DFT results

crystal  space group  case  theory  E_vac − E_CBM [eV]
LiCuVO4  Imma  (123) surface, ending in O over half a plane of Li, V, 2 O, O, O, LiCu2 and O, from the bulk band edges  r2SCAN  6.05
NbCa2N3  C2/c, no. 15  (11-1) slab, top layer a half layer of Ca2N2, then CaNb, from the bulk band edges  r2SCAN  1.65
C4H4BrCsN2O3  P21/c, no. 14  (001) slab, top layer H, then O, from the bulk band edges  HSE06  2.18
Cu2Fe2Ge4O13  P21/m  (010) surface, ending in half a plane of Cu over Fe, 4 O, Ge4O5, 4 O, Fe, 2 Cu and Fe, from the bulk band edges  r²SCAN+U  5.42
NbS4  C2/c, no. 15  (10-1) slab, top layer S, then 2 S and S, from the bulk band edges  r²SCAN+rVV10  3.81
Al2Ge2O7  P21/c, no. 14  (001) slab, top layer a half layer of O, then O, from the bulk band edges  HSE06  4.37
WY2Ba3O9  P-3m1, no. 164  (10-11) slab, top layer Y, then 2 O, from the bulk band edges  r2SCAN  0.92
Sn3GeO5  P21, no. 4  (101) slab, top layer Sn, then Sn and 2 O, from the bulk band edges  r2SCAN  3.15